Computed values

one Cu atom adsorbed on the Pt(111) slab with an applied equibiaxial tensile strain of 1.5%; DFT-PBEsol; nearest-neighbour distance to Pt at the preferred adsorption site 2.46 angstrom; Δz from the clean surface's topmost atom, at the most stable binding site 1.78 angstrom; Bader charge at the preferred adsorption site 0.33 e; adatom local spin magnetic moment, magnitude, by Hirshfeld analysis at the energetically most favourable site 0.00 μB; hcp-hollow energy minus fcc-hollow energy 0.072 eV